According to r2SCAN+SOC, substitutional hafnium on the lanthanum site (Hf_La) in CuIr2La2 in C2/m (substituted fraction x = 1/12) has a near-Fermi-level density of states (DOS, window half-width ≈ 0.4 eV) of 0.603 states/eV per atom.
At the r2SCAN level, substitutional lead on the indium site (Pb_In) in GaIn2BSb4 in Pmm2 (substituted fraction x = 1/8) shows a near-Fermi-level density of states (DOS, window half-width ≈ 0.4 eV) of 0.161 states/eV per atom.
At the PBEsol level, substitutional ruthenium on the iridium site (Ru_Ir) in AlIr2Ti in I4/mmm (substituted fraction x = 1/16) shows a near-Fermi-level density of states (DOS, window half-width ≈ 0.4 eV) of 0.278 states/eV per atom.
According to r2SCAN, a neutral xenon interstitial (Xe_i) in Pd6YSb4 in P-6m2 (33 atoms per supercell) has a near-Fermi-level density of states (DOS, window half-width ≈ 0.4 eV) of 0.382 states/eV per atom.